First-principles data

GGA-PBEsol gives Sn incorporated on the Mg sublattice (site 1 of 2) in Mg2ZrFeRh4 (space group P4/mmm, no. 123) (1 in 8) a substitutional energy of -0.21 eV.
r2SCAN+rVV10 gives Ba incorporated on the Rb sublattice in Rb2LiInF6 (space group Fm-3m, no. 225) (1 in 8) a substitutional energy of -0.40 eV.
GGA-PBEsol gives Bi incorporated on the Sr sublattice in RaSrBr4 (space group R-3m, no. 166) (1 in 4) a substitutional energy of 5.98 eV.
r²SCAN predicts that B incorporated on the N sublattice in MAX-phase Zr2InN (1 in 8) has a substitutional energy of 1.94 eV.
PET-OMat-S (machine-learned potential) gives Sb incorporated on the Co sublattice in χ-WCo3 (1 in 18) a substitutional energy of 1.97 eV.
HSE gives Sb incorporated on the Se sublattice in PbB2Se4 (space group I422, no. 97) (1 in 16) (remark: doubtful: it includes the strain energy of another functional's geometry) a substitutional energy of 2.54 eV.
HSE gives I incorporated on the Te sublattice in a sheet of GeTiTe3 (1 in 24) (remark: doubtful: the cells may be in different spin or electronic states, so their differences needn't come from the stated change) a substitutional energy of 3.87 eV.
PET-OMat-S (machine-learned potential) predicts that Ru incorporated on the Fe sublattice in Fe2CoPt3Ni2 (space group Pmmm, no. 47) (1 in 8) has a substitutional energy of 1.09 eV.
r²SCAN predicts that Ta incorporated on the Ti sublattice in tetragonal Zn2TiO4 (1 in 4) has a substitutional energy of 1.46 eV.
r2SCAN+D3(BJ) gives In incorporated on the Cu sublattice (site 1 of 2) in Cu2ZnSnO4 (space group Pmm2, no. 25) (1 in 8) a substitutional energy of -1.53 eV.
r²SCAN gives Si incorporated on the As sublattice (site 1 of 3) in Y2IrNi3As4 (space group P-4m2, no. 115) (1 in 16) a substitutional energy of -0.20 eV.
HSE gives Zr incorporated on the Ti sublattice (14-fold site) in Ti4GeN2 (space group Cmcm, no. 63) (1 in 24) a substitutional energy of 0.45 eV.
PET-MAD-S 1.6 (machine-learned potential) predicts that Se incorporated on the S sublattice (site 1 of 2) in Nb2S (space group C2/m, no. 12) (1 in 12) has a substitutional energy of 0.64 eV.
r²SCAN predicts that Ga incorporated on the Si sublattice in V3Si (space group C2, no. 5) (1 in 8) has a substitutional energy of 1.33 eV.
DFT-LDA gives Rh incorporated on the Ga sublattice in Ga2S2Te (space group I41md, no. 109) (1 in 16) (remark: doubtful: it includes the strain energy of another functional's geometry) a substitutional energy of 2.09 eV.
r²SCAN predicts that Ti incorporated on the Sc sublattice (site 3 of 3) in Sc3InN4 (space group Cmmm, no. 65) (1 in 12) has a substitutional energy of 1.04 eV.